Crystal, Symmetry, Method, Calculated energy gap [eV]
Al9Ga4Co13Mn6, R-3m, r2SCAN, 0.0
VCaSi2O6, C2/c, HSE06, 3.4
RhCoI6, R3, HSE06, 1.8
PbBa2TeO6, R-3, HSE06, 3.0
SnInK, Pnma, r2SCAN, 0.0
AuSiP, R3m, HSE06, 1.4
Cu2SiSe3, Cc, HSE06, 1.4
Ni2Li3SbO6, C2/m, PBE, 1.7
distrontium cerate, Pbam, HSE06, 4.2
HfCs2O3, Cmcm, PBE, 3.8
ZnTl2SiSe4, I-42m, HSE06, 1.0
InPaB2O6, R-3, HSE06, 3.6
CrCuBr5, C2/m, r²SCAN+rVV10, 0.7
barium bromate, Fdd2, DD-r²SCANH with spin-orbit coupling, 8.2
BaAs2O6, C2/c, HSE06, 5.0
FeCs2O3, Cmcm, r²SCAN+U, 0.6